Calculated properties

| crystal | space group | functional | remark | E_f [eV per atom] |
|---|---|---|---|---|
| Cu2NbZrSi4 | P4mm | r2SCAN | - | -0.50 |
| AlMoNb | Imma | PBEsol | - | -0.15 |
| Ag2ZnSiSSe3 | Cm | r2SCAN+SOC | doubtful: it includes the strain energy of another functional's geometry | -0.47 |
| PbZnK2O4 | P2/m | r2SCAN | - | -1.42 |
| KCsSe | P42/mmc | SG4 | - | -0.99 |
| In5As2Sb3 | R3m | MACE-MPA-0 (machine-learned potential) | - | -0.15 |
| NbPdS2 | P-6m2 | r2SCAN | - | -0.93 |
| Cu3Hg2Ag | P-3m1 | LDA | doubtful: it includes the strain energy of another functional's geometry | 0.09 |
| Ti2Nb2GeSi | P4mm | PBEsol | - | -0.62 |
| Ga2Zn2YSr | P-3m1 | LDA | - | -0.54 |
| PdNb | Pmma | RPA@r2SCAN | - | -0.31 |
| Nb3Zr3SiAs2 | P-62m | HSE06 | doubtful: it includes the strain energy of another functional's geometry | -0.89 |
| Cu2Ba4Sb3P | Cm | PBEsol | - | -0.77 |
| Ba2HfS2Te2 | I4/mmm | HSE06 | doubtful: it includes the strain energy of another functional's geometry | -1.94 |
| Ru2LaSi2N | I4/mmm | HSE06 | - | -1.06 |
| Nb2NiO6 | C2/m | WC | doubtful: it includes the strain energy of another functional's geometry | -2.21 |
| AlLi2Ca3 | P4/mmm | PET-MAD-S 1.6 (machine-learned potential) | - | -0.08 |
| PbCaTe2 | P4/mmm | vdW-DF3-opt2 | - | -1.07 |
| MgSb2F12 | P-1 | HSE06+D3(BJ) | - | -2.62 |
| CuZr2Hf | P4/mmm | BEEF-vdW | - | -0.10 |
| Si3GeSn2 | P3m1 | LAK | - | 0.16 |
| Mg2Rh6CaSr3 | R3m | rev-vdW-DF2 | doubtful: it includes the strain energy of another functional's geometry | -0.32 |
| Ga5ZnY | P4/mmm | r2SCAN+SOC | - | -0.26 |
| Pt2RhSc | P4/mmm | MS-B86bl | - | -0.95 |
| ZrPtGe | F-43m | HSE06 | - | -1.21 |
| Ti2Ta2CN | Imm2 | BEEF-vdW | doubtful: it includes the strain energy of another functional's geometry | -0.77 |
| LiNaSe | P4/nmm | PBEsol | - | -1.17 |
| Pb2Hg2MgS5 | Imm2 | HSE06 | - | -0.53 |
| Ca2HfZrSb2P2 | P2/m | LDA | doubtful: it includes the strain energy of another functional's geometry | -0.96 |
| Ge3Sn3C2 | R3m | MACE-MPA-0 (machine-learned potential) | - | 0.46 |
| AlIrHfBa | F-43m | PBEsol | doubtful: two programs disagree under PBEsol | 0.04 |
| V2WTa2C5 | P3m1 | optPBE-vdW | - | -0.19 |